DFT results

Formula & Space group & Case & Method & Electronic DOS in a window of about ±0.2 eV centered on the Fermi energy [states/eV per atom] \\
\hline
Nb3WSi8 & Immm & (010) surface, 8.1 Å film & PBE & 0.448 \\